Task: estimate the MVS result for orthorhombic VOF2 in Imm2 (parallel magnetic moments).
Answer: largest spin moment on one atom 1.062 μB

Task: estimate the PBEsol+U result for trigonal K2BaMnV2O8 in P-3m1 (under biaxial strain of +1% in the (11-20) plane).
Answer: largest spin moment on one atom 4.584 μB

Q: What does r2SCAN give for Cs2Eu2PAs in P4mm?
A: The largest spin moment on one atom is 6.569 μB.

Q: What does HSE06 give for rhombohedral MoAgCl6 (molybdenum silver chloride) in R-3 (remark: doubtful: the run may have ended in a false, metastable or unconverged electronic or spin state)?
A: The largest spin moment on one atom is 1.030 μB.

Task: estimate the PBEsol result for monoclinic LiCe2OsO6 (lithium cerium osmium oxide) in P2_1/c.
Answer: largest spin moment on one atom 0.784 μB

Task: estimate the r2SCAN result for BaVP2 in P4/nmm.
Answer: largest spin moment on one atom 1.275 μB

Q: What does PBEsol+SOC give for orthorhombic Cu2MnZrS4 (copper manganese zirconium sulfide) in Fmm2?
A: The largest spin moment on one atom is 3.958 μB and the largest orbital moment on one atom, in size is 0.004 μB.

Q: What does rSCAN give for BaFeSeO6 in P312?
A: The largest spin moment on one atom is 1.789 μB.

Q: What does PBEsol give for hexagonal PuCl3 (plutonium chloride) in P6_3/mmc (remark: doubtful)?
A: The largest spin moment on one atom is 4.771 μB.

Q: What does PBEsol+SOC give for tetragonal OsCuC5N6O in I4mm?
A: The largest spin moment on one atom is 0.638 μB and the largest orbital moment on one atom, in size is 0.106 μB.

Task: estimate the PBEsol result for rhombohedral RuAgF6 (ruthenium silver fluoride) in R-3 (uniaxial strain ∥ [0001]: +1.2%).
Answer: largest spin moment on one atom 1.975 μB, energy relative to the unstrained cell 0.092 meV/atom and uniaxial stress, positive in tension 0.209 GPa

Q: What does PBEsol give for AgNiI4 in C2?
A: The largest spin moment on one atom is 1.092 μB.